r2SCAN meta-GGA gives a vacant B site adjacent to a H interstitial defect (Va_{B}–H_{i}) in zinc-blende boron nitride (charge -2, C3v symmetry, atom: the defect's H, with 1 N as neighbours) a H···A distance (A = nearest acceptor faced by N–H, here N) of 1.95 Å, a donor–acceptor distance d(N···N) for the closest acceptor faced by N–H of 2.71 Å and an angle at H between the donor N and the nearest acceptor (N) that the N-H group faces of 127 °.